DFT results

When Nb₂Zr₂B₃ (C2/m, no. 12) (constrained to the Zr₂Nb₂C₃ lattice) is calculated with DFT-r2SCAN, the mean distance to the nearest neighbour is 2.234 Å and the mean distance from the B site to its 6 nearest neighbours is 2.293 Å.

When fergusonite NbLuO₄ (+4.5% (001) biaxial strain, out-of-plane dimension fixed) is calculated with DFT-PBEsol, the mean distance to the nearest neighbour is 1.950 Å, the shortest distance from Lu to its first shell of neighbours is 2.323 Å and the longest distance from Lu to its first shell of neighbours is 2.437 Å.